KNaBeF4 (P2_1/m) by r2SCAN => electron mass 2° off the c-axis 0.60 m_e, effective electron mass m*_e (⊥ to that direction) 0.58 m_e